| crystal | case | theory | remark | switching barrier Eb [meV per formula unit] |
|---|---|---|---|---|
| polar orthorhombic (Pca21) ZrO2 | (111) film at 0% biaxial strain, uniform polarization reversal with the polar and spacer layers swapping roles | HSE06 on r2SCAN+rVV10 geometries | not checked against measurements | 41.2 |